First-principles data

Calculations on Sc2Ta2Al3 [P6/mmm] (+1% biaxial strain in the (0001) plane, other dimensions held) with GGA-PBE yield a DOS within ~0.2 eV of E_F of 0.581 states/eV per atom.
Calculations on hexagonal TiGe [P6_3/mmc] with GGA-PBE yield a calculated density of 5.541 g/cc, a mean nearest-neighbour (NN) spacing of 2.629 Å, a cell parameter a of 3.590 Å, a c lattice constant of 6.469 Å and an average of the 6 shortest interatomic distances from the Ti site of 2.629 Å. As measured, TiGe (orthorhombic, Pmm2) has a density of 5.86 g/cm³.
With SevenNet-0 (machine-learned potential), we obtain for monoclinic TiTa2Nb2N5 [C2/m] ((010) in-plane biaxial strain of +2%) an E_strain of 15.54 meV atom⁻¹ and a half-trace of the in-plane stress tensor (compression negative) of 11.03 GPa.
Calculations on orthorhombic Ba2Co3O5 [Immm] with PBE+U yield a formation energy of -1.91 eV per atom.